Calculated properties

formula & case & theory & remark & result \\
\hline
Mo(NH$_{3}$)F on β-Mo$_{2}$N(001) with both Mo and N atoms in the terminating layer & - & rev-vdW-DF2 & - & net Bader charge on the adsorbate -0.14 e; work function change on adsorption (one adsorbate per 1.08 nm²) -1.05 eV; highest harmonic wavenumber of the adsorbate 3452 cm-1 \\
CNH$_{2}$–TiSi$_{2}$(131) adsorption system (Strukturbericht C54 substrate, Si/Ti termination, Miller indices in the a < b < c setting) & - & rev-vdW-DF2 & - & net Bader charge on the adsorbate -1.36 e; work function change on adsorption (one adsorbate per 1.11 nm²) -0.52 eV; highest harmonic wavenumber of the adsorbate 3409 cm-1 \\
CHCHCH adsorption on Si-terminated MnP-type RhSi(011), axes ordered b < a < c & - & rev-vdW-DF2 & - & net Bader charge on the adsorbate -1.44 e; work function change on adsorption (one adsorbate per 1.58 nm²) -0.12 eV; highest harmonic wavenumber of the adsorbate 3067 cm-1 \\
HfCl$_{4}$ on clean Pd(111) & molecular adsorbate, areal density 0.95 nm⁻² & r2SCAN+rVV10 & - & net Bader charge on the adsorbate 0.02 e; work function change on adsorption 0.53 eV \\
SiMe3(NMe2) adsorbed on hydroxylated monoclinic HfO2(-111), with 2.3 terminal OH, 2.3 bridging OH and 2.3 H2O per nm² & molecular adsorbate, areal density 0.76 nm⁻² & r2SCAN+rVV10 & - & net Bader charge on the adsorbate 0.07 e; vacuum level shift on adsorption -0.63 eV \\
RuO$_{4}$/hydroxylated anatase TiO$_{2}$(001), terminal OH density 4.7 nm⁻² & molecular adsorbate, areal density 0.78 nm⁻² & r2SCAN+rVV10 & the real surface's reconstruction is left out & net Bader charge on the adsorbate -0.03 e; vacuum level shift on adsorption -0.02 eV \\
isobutene adsorbed on bare Cu(111) & molecular adsorbate, areal density 1.14 nm⁻² & r2SCAN+rVV10 & - & net Bader charge on the adsorbate 0.03 e; work function change on adsorption -1.02 eV \\
CHCHCHCCH* on Ru(10-11) & - & rev-vdW-DF2 & - & net Bader charge on the adsorbate -0.99 e; work function change on adsorption (one adsorbate per 0.93 nm²) -0.71 eV; highest harmonic wavenumber of the adsorbate 3048 cm-1 \\
NMe3 adsorbed on Si(100)-(2×1), with one OH and one H on each dimer, and every OH on the same side of the row & coverage 0.85 per nm², intact & r2SCAN+rVV10 & - & net Bader charge on the adsorbate 0.09 e; vacuum level shift on adsorption -0.46 eV \\
Al(N(CH$_{3}$)$_{2}$)3Cl adsorbate on the (110) face of CoAl terminated by aluminum and cobalt & - & rev-vdW-DF2 & - & net Bader charge on the adsorbate -0.69 e; work function change on adsorption (one adsorbate per 1.6 nm²) -0.39 eV; highest harmonic wavenumber of the adsorbate 3081 cm-1 \\
atomic H adsorbed on bare AlN(10-10) & coverage 1.08 per nm² & r2SCAN+rVV10 & - & net Bader charge on the adsorbate 0.35 e; vacuum level shift on adsorption 0.16 eV; magnitude of the adsorbate's Hirshfeld spin moment 0.02 μB \\
c-C(CHC)CCCHCHCH/Mo(321) & - & rev-vdW-DF2 & - & net Bader charge on the adsorbate -2.49 e; work function change on adsorption (one adsorbate per 1.11 nm²) -0.38 eV; highest harmonic wavenumber of the adsorbate 3086 cm-1 \\
Ta(NH)Cl3 adsorbed on N-terminated ε-TaN(10-11) & - & rev-vdW-DF2 & some starts fell apart, so it may be short-lived & net Bader charge on the adsorbate -0.89 e; work function change on adsorption (one adsorbate per 1.12 nm²) 0.89 eV; highest harmonic wavenumber of the adsorbate 3327 cm-1 \\
Ir(CF$_{3}$C(O)CC(CF$_{3}$)O) adsorbate on the Ir(111) slab & - & rev-vdW-DF2 & - & net Bader charge on the adsorbate -0.75 e; work function change on adsorption (one adsorbate per 1.61 nm²) 0.10 eV; highest harmonic wavenumber of the adsorbate 1372 cm-1 \\
tetrakis(dimethylamino)hafnium (TDMAH) on clean rhodium (111) & molecular adsorbate, areal density 1.01 nm⁻² & r2SCAN+rVV10 & - & net Bader charge on the adsorbate 0.26 e; work function change on adsorption -1.87 eV \\
CH$_{3}$C(ads) on Mo$_{3}$Si(110) with Si termination & - & rev-vdW-DF2 & - & net Bader charge on the adsorbate -1.11 e; work function change on adsorption (one adsorbate per 1.35 nm²) -0.13 eV; highest harmonic wavenumber of the adsorbate 2969 cm-1 \\
ZrCp(NMe2)3 adsorbed on amorphous SiO2 with 4.1 Si-CH3 per nm² & molecular adsorbate, areal density 0.69 nm⁻² & r2SCAN+rVV10 & one small patch, and a learned potential made the glass & net Bader charge on the adsorbate 0.02 e; vacuum level shift on adsorption 0.13 eV \\
CH3CH(CH3)NC(CH3)NC(CH2)CH3 adsorbed on Al-terminated θ-CuAl2(001) & - & rev-vdW-DF2 & - & net Bader charge on the adsorbate -2.44 e; work function change on adsorption (one adsorbate per 1.83 nm²) -0.52 eV; highest harmonic wavenumber of the adsorbate 3042 cm-1 \\
B$_{2}$H$_{6}$ adsorbed at the a-Al$_{2}$O$_{3}$ surface with an F density of 7.2 per nm² & molecular adsorbate, areal density 0.90 nm⁻² & r2SCAN+rVV10 & one small patch, and a learned potential made the glass; the surface is metastable, as it has a lower form & net Bader charge on the adsorbate 0.02 e; vacuum level shift on adsorption -0.44 eV \\
AsH$_{3}$ on the (0001) face of β-Si$_{3}$N$_{4}$ with surface densities of 6.0 nm⁻² F and 6.0 nm⁻² NH & molecular adsorbate, areal density 0.67 nm⁻² & r2SCAN+rVV10 & - & net Bader charge on the adsorbate 0.05 e; vacuum level shift on adsorption -0.12 eV \\
NH$_{3}$ on the mono-H-terminated diamond(100)-(2×1) surface, one H per dimer atom & molecular adsorbate, areal density 0.99 nm⁻² & r2SCAN+rVV10 & - & net Bader charge on the adsorbate 0.00 e; vacuum level shift on adsorption -0.02 eV \\
SiH$_{2}$Cl$_{2}$ on H-covered Co(0001) (θ_H = 1 ML, fcc hollows) & molecular adsorbate, areal density 1.19 nm⁻² & r2SCAN+rVV10 & - & net Bader charge on the adsorbate -0.01 e; work function change on adsorption -0.19 eV; magnitude of the adsorbate's Hirshfeld spin moment 0.00 μB \\
CH$_{2}$C on Si-terminated HfSi(210) (b < c < a setting) & - & rev-vdW-DF2 & - & net Bader charge on the adsorbate -1.42 e; work function change on adsorption (one adsorbate per 1.07 nm²) -0.03 eV; highest harmonic wavenumber of the adsorbate 3046 cm-1 \\
SiH2(NEt2)2 adsorbed on fluorinated wurtzite ZnO(10-10), with 11.9 F per nm² & molecular adsorbate, areal density 0.50 nm⁻² & r2SCAN+rVV10 & the surface is metastable, as it has a lower form; a bond of the surface opens & net Bader charge on the adsorbate 0.24 e; vacuum level shift on adsorption -1.26 eV \\